First-principles data

| Crystal | Space group | Method | Remark | Heat of formation [eV atom⁻¹] |
|---|---|---|---|---|
| triclinic BeZnSn₂Sb₃P | P1 | SG4 | doubtful: it includes the strain energy of another functional's geometry | 0.01 |
| trigonal MgDyAlPb₂ | P3m1 | PET-OMat-S (machine-learned potential) | - | -0.12 |